We ran r2SCAN+U+rVV10 on monoclinic CsMgVI6 [C2, No. 5] and found that its net magnetic moment is 0.22 μB per atom. When CoPdZn2 [P4/mmm] is calculated with r2SCAN, the net magnetic moment is 0.38 μB per atom. We ran r2SCAN on tetragonal MoPd5Ag2 [I4/mmm, No. 139] and found that its net magnetic moment is 0.00 μB per atom. We ran r2SCAN on orthorhombic CaFeOSe [Pnma, No. 62] and found that its net magnetic moment is 0.00 μB per atom.